Computed values

Calculations on an In atom (with a share of the trapped electrons; neighbours O at 2.04 and 2.19 Å; nearest metal In at 2.86 Å; 1.75 Å from the defect) at an O vacancy (charge 0; the missing O was bonded to 2 In and 2 Zn; nearest metals In at 1.8 Å, In at 2.2 Å, Zn at 2.5 Å and Zn at 2.6 Å) in underdense amorphous InGaZnO4 of density 5.24 g/cm³ with DFT-r2SCAN (remark: not checked against measurements; a learned potential made the glass; with the core hole its sign may differ) yield an initial-state In 1s binding energy relative to the average for indium in the defect-free film of 1.20 eV and an initial-state In 1s core-level shift (CLS) from the same atom's binding energy in the pristine structure of 0.08 eV.